Compound; Space group; System; Theory; Remark; Workfunction [eV]
(101) NbRh surface; P4/mmm; 4.6 Å thick film; r2SCAN+D3(BJ); doubtful: the cells may differ in a second way, such as a distortion that only some of them made, so their differences needn't come from the stated change; 4.59
(0001) Au2Ga2Sn surface; P63/mmc; 19.1 Å thick film; r2SCAN+SOC; -; 4.18
(001) Au5Zn2Al2 surface; C2/m; 20.7 Å thick film; HSE06; -; 4.44
(10-10) LaPdPb surface; P-62m; 20.1 Å thick film; r2SCAN+rVV10; -; 2.97